Simulation summary

| crystal | space group | system | functional | unpaired electrons (charge +2) |
|---|---|---|---|---|
| Sr₂ZnMoO₆ | I4/m | Mo monovacancy (V_{Mo}) | r2SCAN with HSE06 band edges | 2 |